When flake-C13 adsorbed on Ir(211) (flake-C13: three fused rings of six bare carbon atoms, around one that they share) is calculated with rev-vdW-DF2, the minimum adsorbate–surface C–Ir distance is 1.99 Å and the length of the longest C-C bond within the adsorbed species is 1.48 Å.